Q: What does r2SCAN50 give for TaAs in I41md (+3% shear strain between [001] and [110])?
A: The energy relative to the unstrained cell is -3.824 meV/atom and the shear stress is 2.374 GPa.

Q: What does PET-OMAD-S (machine-learned potential) give for half-Heusler RuTaSb (+1.2% strain applied along the [001] axis)?
A: The energy relative to the unstrained cell is 1.320 meV/atom and the uniaxial stress, positive in tension is 1.924 GPa.

Task: estimate the r2SCAN meta-GGA result for stannite-type SnHgCu2Se4 ([001]–[110] shear strain: +3%).
Answer: energy relative to the unstrained cell 2.041 meV/atom and shear stress 0.895 GPa

Q: What does DFT-LDA give for SrBa2As2 in P-3m1 (ε_biax = +1.5% in the (0001) plane, all other strains zero)?
A: The energy relative to the unstrained cell is 4.200 meV/atom and the mean in-plane stress, positive in tension is 1.325 GPa.